At the rev-vdW-DF2//r2SCAN+rVV10 level, the reaction N (adatom) + Si (top layer) → N (top layer) + Si (adatom) (incorporation of an adatom) on clean strained-Si (001) surface (2×1, −3.0% in-plane strain) (2.22 nm² cell) (remark: not checked against measurements) shows an incorporation energy (negative if favourable) of -0.88 eV.